polar Pca2₁ phase of ZrO₂ with 12.5 cat.% La and F on 6.25% of anion sites, stress-free, one quasi-random Zr28La4O60F4 cell, uniform polarization reversal with oxygen crossing the cation planes, through Pbcm / LDA (remark: not checked against measurements) / ΔE_sw (switching barrier) 132.8 meV per formula unit / ΔE(reversed − initial), same dopant site occupancy 14.2 meV per formula unit / half of the polarisation reversal 2P_s along the c-axis 67.0 μC/cm²
Pca2_1 HfO₂:Y with 6.25% Y on the cation sublattice and 1.56% compensating plus 3.12% uncompensated V_O on the O sublattice, stress-free, one quasi-random Hf30Y2O61 cell, lowest unconstrained path found for polarization reversal in 32 formula units / PBEsol (remark: not checked against measurements; an electronic state is unsure; the saddle is unconfirmed; a path that begins at a vacancy wasn't tried) / ΔE_sw (switching barrier) 50.2 meV per formula unit
Pca2₁ HfO₂ with Sc on 3.12% and Nb on 3.12% of the cation sites, stress-free, one quasi-random Hf30ScNbO64 cell, uniform polarization reversal with the polar and spacer layers swapping roles / LDA (remark: not checked against measurements; another path to the same state is lower) / ΔE_sw (switching barrier) 128.8 meV per formula unit
polar orthorhombic (Pca21) HfO2 with Dy on 6.25% of the cation sites and compensating vacancies on 1.56% of the O sites, stress-free, one quasi-random Hf30Dy2O63 cell, uniform polarization reversal with the polar and spacer layers swapping roles / r2SCAN+rVV10 (remark: not checked against measurements; another path to the same state is lower) / ΔE_sw (switching barrier) 95.7 meV per formula unit